## Ni$_{4}$MoAs$_{2}$ (P4$_{2}$/mnm)
r²SCAN results
formation enthalpy: -0.12 eV/atom

## CdMoTi$_{2}$ (P4/mmm)
r²SCAN results
formation enthalpy: -0.13 eV/atom

## NaInTe2 (I4/mcm)
r2SCAN+rVV10 results
formation enthalpy: -0.73 eV/atom

## PbS$_{3}$ (Aea2)
r2SCAN+rVV10 results
formation enthalpy: -0.27 eV/atom

## ZnCd$_{2}$Te$_{2}$Se (P3m1)
r2SCAN+rVV10 results
formation enthalpy: -0.58 eV/atom

## ScCuSi (P-62m)
r²SCAN results
formation enthalpy: -0.70 eV/atom

## MgSrBaSi$_{2}$O$_{7}$ (P2$_{1}$)
r²SCAN results
formation enthalpy: -3.23 eV/atom

## fluoro-tremolite Mg$_{5}$Ca$_{2}$Si$_{8}$O$_{22}$F$_{2}$
r²SCAN results
formation enthalpy: -3.20 eV/atom

## KSnS3 (P-1)
r2SCAN+rVV10 results
formation enthalpy: -0.82 eV/atom

## VTi$_{2}$O$_{4}$ (Cc)
HSE06 results
formation enthalpy: -2.79 eV/atom

## KFeF$_{4}$ (potassium tetrafluoroferrate(III)) (Cmcm)
r2SCAN+U results
formation enthalpy: -2.84 eV/atom

## Zr2IrAl3 (R-3m)
r²SCAN results
formation enthalpy: -0.83 eV/atom

## HgTl$_{2}$SiTe$_{4}$ (I-42m)
r2SCAN+rVV10 results
formation enthalpy: -0.26 eV/atom

## Cu$_{4}$LiSe$_{4}$ (P-3m1), spin polarisation off
r²SCAN results
formation enthalpy: -0.38 eV/atom

## rutile-type osmium dioxide
r²SCAN results
formation enthalpy: -1.05 eV/atom
lab value: formation enthalpy = -70.4 kcal/mol (298 K)

## Ti2InC (P63/mmc)
r²SCAN results
formation enthalpy: -0.79 eV/atom

## Co$_{2}$LaGe$_{2}$ (I4/mmm)
r²SCAN results
formation enthalpy: -0.54 eV/atom

## double perovskite strontium yttrium tantalate
r²SCAN results
formation enthalpy: -3.47 eV/atom

## ReNi (P4/mmm)
r²SCAN results
formation enthalpy: 0.10 eV/atom

## hexagonal rubidium hexafluoromanganate(IV)
r2SCAN+U results
formation enthalpy: -2.94 eV/atom

## SrLi$_{2}$P$_{2}$ (I4/mmm)
HSEsol results
formation enthalpy: -0.95 eV/atom

## Sn$_{3}$AgHf$_{5}$ (P6$_{3}$/mcm)
r²SCAN results
formation enthalpy: -0.36 eV/atom

## rankinite (tricalcium disilicate)
r²SCAN results
formation enthalpy: -3.30 eV/atom
lab value: formation enthalpy = -3.4052 eV/atom (rankinite, 298 K)

## Cu$_{2}$GeSeS$_{2}$ (Cmc2$_{1}$)
r²SCAN results
formation enthalpy: -0.37 eV/atom

## HfZrO4 (P21)
r²SCAN results
formation enthalpy: -3.75 eV/atom

## Ga$_{2}$K$_{2}$Sb$_{2}$O$_{7}$ (P-3m1)
r²SCAN results
formation enthalpy: -1.85 eV/atom

## Ba4SnS5 (I4)
r2SCAN+rVV10 results
formation enthalpy: -2.04 eV/atom

## Li2CaI4 (C2/m)
r²SCAN results
formation enthalpy: -1.57 eV/atom

## cubic lanthanum aluminate
HSE06 results
formation enthalpy: -3.44 eV/atom
lab value: LaAlO3 (perovskite, R-3c): formation enthalpy = -1801.6 kJ/mol (298 K)

## YFe8In4 (I4/mmm)
r²SCAN results
formation enthalpy: 0.02 eV/atom

## FeH (Fm-3m)
r²SCAN results
formation enthalpy: 0.06 eV/atom

## Fe$_{6}$GeB$_{2}$ (Immm)
r²SCAN results
formation enthalpy: -0.09 eV/atom